{"compound": "Nd(HF)(BF4)2F", "space_group": "P21/m", "method": "r²SCAN", "bulk/shear modulus ratio": 2.11, "longitudinal sound velocity [km s⁻¹]": 4.54, "transverse sound velocity [km s⁻¹]": 2.45, "average acoustic velocity [km s⁻¹]": 2.73, "θ_Debye [K]": 355, "minimum lattice thermal conductivity [W/m·K]": 1.0}
{"compound": "Mg8RhGa2", "space_group": "C2/m, monoclinic", "method": "r²SCAN", "remark": "metallic, and in good metals electrons carry most of the heat", "bulk/shear modulus ratio": 1.74, "longitudinal sound velocity [km s⁻¹]": 5.25, "transverse sound velocity [km s⁻¹]": 3.00, "average acoustic velocity [km s⁻¹]": 3.33, "θ_Debye [K]": 369, "minimum lattice thermal conductivity [W/m·K]": 0.87}
{"compound": "vacancy-ordered double perovskite K2TiCl6", "space_group": "Fm-3m", "method": "r2SCAN+rVV10", "bulk/shear modulus ratio": 1.95, "longitudinal sound velocity [km s⁻¹]": 3.76, "transverse sound velocity [km s⁻¹]": 2.08, "average acoustic velocity [km s⁻¹]": 2.31, "θ_Debye [K]": 235, "minimum lattice thermal conductivity [W/m·K]": 0.51}
{"compound": "La2BiInO7", "space_group": "Imma, orthorhombic", "method": "r²SCAN", "bulk/shear modulus ratio": 2.11, "longitudinal sound velocity [km s⁻¹]": 5.82, "transverse sound velocity [km s⁻¹]": 3.14, "average acoustic velocity [km s⁻¹]": 3.50, "θ_Debye [K]": 425, "minimum lattice thermal conductivity [W/m·K]": 1.1}